Computed values

Zr4MoN5 in R-3m by r²SCAN -> density of states within about 0.2 eV of the Fermi energy 0.446 states/eV per atom
Ta3W2Mo3 in Imm2, orthorhombic, +1% (010) biaxial strain by GGA-PBEsol -> density of states within about 0.2 eV of the Fermi energy 0.515 states/eV per atom, E_strain 4.016 meV atom⁻¹, average in-plane stress (tensile positive) 3.985 GPa
Ti3Se4Te2 in P-6m2, hexagonal, lattice parameters set to Mo3Se4Te2 values by HSE06+D3(BJ) -> density of states within about 0.2 eV of the Fermi energy 0.261 states/eV per atom
Sb2Au2Sn in P3m1, trigonal by r²SCAN -> density of states within about 0.2 eV of the Fermi energy 0.427 states/eV per atom
Ni3Pt2Ag in Cm, on the lattice of Ru3Pt2Ag by GGA-PBEsol -> density of states within about 0.2 eV of the Fermi energy 1.597 states/eV per atom, degree of spin polarisation around E_F -70.86 %, largest local spin magnetic moment μ_spin 0.771 μB
Co2AlSn2 in P-3m1 by r²SCAN -> density of states within about 0.2 eV of the Fermi energy 0.333 states/eV per atom, modulus of rigidity (Hill average) 72.89 GPa, VRH Young's modulus 186.3 GPa, single-crystal elastic constant C11 224.6 GPa, single-crystal elastic constant C12 91.83 GPa, single-crystal elastic constant C13 94.22 GPa
Ba2PbAl in R3m by r2SCAN+D3(BJ) -> density of states within about 0.2 eV of the Fermi energy 0.691 states/eV per atom, mean Fermi speed 3.608 10⁵ m/s
Co3Cu2 in R-3m by r²SCAN -> density of states within about 0.2 eV of the Fermi energy 0.650 states/eV per atom, degree of spin polarisation around E_F -59.61 %, largest local spin magnetic moment μ_spin 1.896 μB